Simulation summary

formula, symmetry, system, functional, work function [eV]
Ge1 Li1 (101) surface, I4_1/a, "Li termination above Li, Ge and Ge", r²SCAN, 3.58